Calculated properties

RPBE//rev-vdW-DF2 gives C2H6_ad → 2 CH3_ad on Mo(111) an energy of the transition state relative to the gas-phase reactant of 2.24 eV.